[r2SCAN] PtAl (P2₁3), freestanding (100) thin film (t = 1.22 nm), 10 atomic layers, both faces Al/Pt-terminated and cut 0.92 Å above the next Al/Pt layer, with 4.2 N atoms/nm² adsorbed in an ordered layer on the top face (remark: the adsorbed layer is unstable against desorbing as molecules): adsorbate height h_N measured from the film's topmost atom = 0.70 angstrom, smallest N adatom–Al nearest-neighbour separation = 1.80 angstrom, smallest N adatom–Pt nearest-neighbour separation = 2.05 angstrom